DFT results

We ran DFT (r2SCAN) on Mg2La3Ge4 [C2/m] and found that its interband ε2 averaged over 800–2500 nm is 22. When PtCrZr2 [P4/mmm] is calculated with DFT (r2SCAN), the interband ε2 averaged over 800–2500 nm is 35. When IrMgCaGe2 [I-4m2] is calculated with DFT (r2SCAN), the interband ε2 averaged over 800–2500 nm is 30. When Tm2Ni3Si5 [Ibam] is calculated with DFT (r2SCAN), the interband ε2 averaged over 800–2500 nm is 36.